DFT results

A sheet of Hf2TiSe4Te2 (Cm) (1 layer) was studied in r²SCAN+D3(BJ), where its WF equals 5.08 eV.